Computed values

Compound & Case & Method & Remark & Ga 2p binding energy shift with respect to the pristine bulk [eV] \\
\hline
zinc-blende GaAs & B-on-As substitution (BAs), charge 0, atom: Ga with 1 B at 2.09 Å and 3 As at 2.49 to 2.51 Å, 2.1 Å from the defect & HSE06 ΔSCF on r2SCAN geometries & such values missed their lab check, which had only other elements; one k-point can split like atoms by about 0.3 eV & -0.40 \\